Calculated properties

We ran r2SCAN+rVV10 shifted to the HSE06 gap on C12H20F2GeN2O2 [C2/c] and found that its refractive index n at 589 nm for polarisation normal to (100) is 1.59, its refractive index at 589 nm for light polarized along b is 1.63 and its nc(589 nm) is 1.72.
When Rb₂Ni₂TeO₆ [C2/m] is calculated with r2SCAN+U, the distance between the nearest tellurium and oxygen atoms is 1.95 Å, the distance between the nearest nickel and oxygen atoms is 2.10 Å and the distance between the nearest rubidium and oxygen atoms is 2.78 Å.
When HoCoGe [Pnma] is calculated with r2SCAN, the 5d orbital population per Ho atom (occupied states) is 2.3, the occupied Ho 5d band centre relative to EF is -2.49 eV, the 3d orbital population per Co atom (occupied states) is 7.8, the occupied Co 3d band centre relative to EF is -1.87 eV, the 4s orbital population per Ge atom (occupied states) is 1.3 and the occupied Ge 4s band centre relative to EF is -9.05 eV.
We ran r2SCAN on La₂Ir₄PtGe₃ [P4̄m2] and found that its single-crystal elastic constant C11 is 218 GPa, its single-crystal elastic constant C12 is 120 GPa, its single-crystal elastic constant C13 is 150 GPa, its single-crystal elastic constant C33 is 235 GPa, its single-crystal elastic constant C44 is 39.4 GPa and its single-crystal elastic constant C66 is 61.3 GPa.
When BaAu3Ge [P4/nmm] is calculated with r2SCAN, the absorption cross section per unit volume of a small sphere in water from 400 to 700 nm is 20 μm²/μm³ and the absorption cross section per unit volume of a small sphere in water from 700 to 1350 nm is 6.8 μm²/μm³.
We ran r2SCAN on ScZnGaSi [Pmmm] and found that its volume per atom is 16.0 Å^3/atom.
When MnCoRuZn [F4̄3m] is calculated with r2SCAN, the Mn 3d PDOS at EF (states/eV/Mn atom) is 0.53, the Co 3d PDOS at EF (states/eV/Co atom) is 1.32, the Ru 4d PDOS at EF (states/eV/Ru atom) is 1.03 and the Zn 3d PDOS at EF (states/eV/Zn atom) is 0.031.
When C₈H₁₀FeN₄O₆S₂ [P1̄] is calculated with r2SCAN+rVV10, the effective electron mass at 19° to the [101] direction is 3.6 m_0, the effective electron mass at 17° to the [11̄1̄] direction is 5.6 m_0 and the effective electron mass at 12° to the [110] direction is 11 m_0.